Computed values

Compound  Space group  Method  Result
CaYO2(NO2)  Cm  an optimally tuned hybrid (PBE-based, with a spin-orbit correction)  calculated excess of the least direct gap over the band gap, by the optimally tuned hybrid 0.22 eV
Li3Be2O2F3  P-3m1  r2SCAN meta-GGA  volume 7.4 Å³/atom